First-principles data

DD-RSH-CAM run on BaY₂O₄ (barium yttrium oxide) in Pnma, K_Ba defect (remark: further charges may be stable) finished: (+/-) CTL above the VBM = 1.61 eV, (+/-) CTL below the CBM = 4.56 eV
r2SCAN run on (101)-oriented WNi₆Ga surface in P4/mmm, half a layer of NiGa termination above 2 Ni finished: surface energy σ = 2.6 J/m²
r²SCAN+rVV10 run on ZnBrCl in Pmm2 finished: volume per atom = 26 A^3/atom
r2SCAN run on anatase (titanium dioxide), Nb_Ti-Al_Ti pair (remark: the host may rearrange around Al_Ti–Nb_Ti(+2); the host may rearrange around Al_Ti(+1)) finished: complex binding energy for Al_Ti[+] + Nb_Ti[+] → (Al_Ti-Nb_Ti)[2+] (energy released on pairing) = 0.03 eV